Computed values

tetragonal Al3N2P (space group I-4m2, no. 119), Ge incorporated on the P sublattice (Ge_P), 1 in every 9 substituted; BEEF-vdW; ΔE_sub 2.46 eV
tetragonal SnCu2LaSb (space group P4/nmm, no. 129), (110)-oriented surface, 8.8 Å thick; r²SCAN+SOC; density of states within about 0.2 eV of the Fermi energy 0.347 states/eV per atom
GeSb2Te4 (space group R3m), Pd substituting for Sb (site 2 of 2), 1 in 8; r²SCAN+rVV10 (remark: doubtful: the moment doesn't fit the electron count, so bands are partly filled on this k-mesh); total spin moment per cell 1.222 Bohr magnetons; largest local spin magnetic moment μ_spin 0.417 Bohr magnetons
triclinic Zn2Cd3BeTe6 (space group P1, no. 1); HSE06; calculated largest energy gap near the Fermi level 2.111 eV; calculated HOMO-LUMO energy gap ΔEHL 2.111 eV